First-principles data

Q: What does r2SCAN meta-GGA give for the manganese copper arsenide MnCuAs2 [P-3m1]?
A: The average volume per atom is 16 Å³/atom.

Q: What does r2SCAN meta-GGA give for the bismuth gallium oxide BiGaO3 [P63]?
A: The net magnetization is 0.0 μ_B/atom.

Q: What does r2SCAN meta-GGA give for PaIrPt2 [P4/mmm]?
A: The density is 19.35 g/cm^3, the signed distance to the hull of all other phases (positive above) is 23 meV/atom, the cohesive energy is 7.22 eV atom⁻¹ and the DOS at EF is 0.12 per eV per atom.

Task: estimate the r2SCAN+rVV10 result for ZrBa2Te2S2 [I4/mmm].
Answer: E_form -2.0 eV atom⁻¹

Q: What does r2SCAN meta-GGA give for the potassium gallium tin oxide KGa5Sn8O16 [I-4] (gap: G0W0, wavelength: 589, thickness: 500)?
A: The calculated Kane energy EP of the lowest direct interband transition is 1.09 eV.

Q: What does r2SCAN meta-GGA give for tetragonal bismuthyl iodide [P4/nmm]?
A: The ω_max(Γ) without LO-TO splitting is 450 cm^-1, the Raman shift of the strongest line from 120 to 400 cm⁻¹ is 361 cm^-1, the Raman efficiency of the most intense line between 120 and 400 cm⁻¹ is 262.7 10⁻⁹ per cm and steradian, the Raman efficiency summed over all non-longitudinal modes between 120 and 400 cm⁻¹ is 380.9 10⁻⁹ per cm and steradian and the peak area of the strongest Raman mode in the 120–400 cm⁻¹ region normalized to the area of the entire spectrum is 8 %.

Experiment gives GaSe (layered) a band gap of 2.05 eV (300 K, direct).
Task: estimate the r2SCAN+rVV10 result for gallium(II) selenide [C2/m].
Answer: calculated band gap Eg 2.1 eV

Task: estimate the r2SCAN+rVV10, from the optical spectrum result for the barium gold telluride Ba5Au4Te3 [P-3m1].
Answer: Drude plasma frequency 1.66 eV